First-principles data

- Ge0.057Zn0.943Te [F-43m, No. 216], chemically disordered alloy: r2SCAN+rVV10 mean nearest-neighbour Zn–Te distance 2.64 Å, mean nearest-neighbour Ge–Te distance 2.85 Å